Calculated properties

1. Rb₂Cu₂STe [Amm2], As substituting for S (As(S)), 1 out of 6: DD-r2SCANH calculated gap between the highest occupied and lowest unoccupied levels 2.179 eV, net spin magnetisation per cell 1 Bohr magnetons, largest local magnetic moment (spin contribution) 0.327 Bohr magnetons